First-principles data

Within r2SCAN+U, the gallium vanadium oxide GaV2O4 in #141 is found to have a theoretical bandgap of 0.00 eV. Within HSE06 hybrid DFT, Ag4CdFe2SnO8 in #12 is found to have a theoretical bandgap of 1.93 eV. Within HSE06 hybrid DFT, TlSbO3 in #163 is found to have a theoretical bandgap of 3.24 eV. Within r2SCAN meta-GGA, intermetallic HfMoCo4Al2 in #123 is found to have a theoretical bandgap of 0.00 eV. Within r2SCAN+U, the lithium manganese oxide Li10MnO6 in #62 is found to have a theoretical bandgap of 2.68 eV. Mg3WN4 in Pmn21 was studied in HSE06 hybrid DFT, where its theoretical bandgap equals 4.83 eV. Within r2SCAN meta-GGA, NaAsN2 in #122 is found to have a theoretical bandgap of 3.52 eV. intermetallic MgWAg2 in #51 was studied in r2SCAN meta-GGA, where its theoretical bandgap equals 0.00 eV. Within r2SCAN+rVV10, Bi2GeSe4 in R-3m is found to have a theoretical bandgap of 0.66 eV. Within HSE06 hybrid DFT, MgGeP2 in #33 is found to have a theoretical bandgap of 2.13 eV. Experimentally, MgGeP2 (sphalerite, F-43m) has a band gap of 2.0 eV. Fe2HfSe4 in C2/c was studied in HSE06+D3, where its theoretical bandgap equals 1.23 eV. Within HSE06 hybrid DFT, the manganese iron iridium oxide MnFe2IrO6 in #1 is found to have a theoretical bandgap of 1.63 eV. the manganese aluminum arsenide Mn3AlAs3 in #8 was studied in r2SCAN+rVV10, where its theoretical bandgap equals 0.00 eV. Within HSE06 hybrid DFT, cubic HfO2 is found to have a theoretical bandgap of 5.41 eV. When HfO2 (phase not stated) is measured, the band gap is 6.0 eV. Li2YMn2Zr2N6H in #8 was studied in HSE06 hybrid DFT, where its theoretical bandgap equals 2.32 eV. calcite CaCO3 in #167 was studied in an optimally tuned hybrid, where its theoretical bandgap equals 9.28 eV.